DFT results

Task: estimate the HSE06 result for Ca4Sn2S3O5 (No. 6).
Answer: V/N 17.4 Å3/atom